Simulation summary

| crystal | space group | case | functional | D(E) averaged from about 0.4 eV below to about 0.4 eV above E_F [states/eV per atom] |
|---|---|---|---|---|
| niobium zirconium oxide NbZr3O8 | No. 139 | P = 1.5 GPa | PBE | 0.337 |